Q: What does PBEsol give for InCo7 (Fm-3m)?
A: The V/N is 11 Å^3/atom.

Q: What does PBEsol give for PtCoNb6 (Pm-3)?
A: The V/N is 16 Å^3/atom.

Task: estimate the MACE-MPA-0 (machine-learned potential) result for AlPdNiSrSi (Pma2).
Answer: V/N 18 Å^3/atom

Task: estimate the HSE06 result for Zn8S5Se2Te (P3m1).
Answer: V/N 22 Å^3/atom